DFT results

formula & symmetry & theory & result \\
\hline
Li3Ag3CuF8 & C2/m & r2SCAN+U & mean net atomic charge of Li from Bader analysis 0.92 e; mean net atomic charge of Ag from Bader analysis 0.73 e; mean net atomic charge of Cu from Bader analysis 1.41 e; mean net atomic charge of F from Bader analysis -0.79 e \\
Y4TeS3 & P63/mmc & DFT-r2SCAN & elastic constant C11 132 GPa; elastic constant C12 60.5 GPa; elastic constant C13 68.9 GPa; elastic constant C33 135 GPa; elastic constant C44 72.0 GPa \\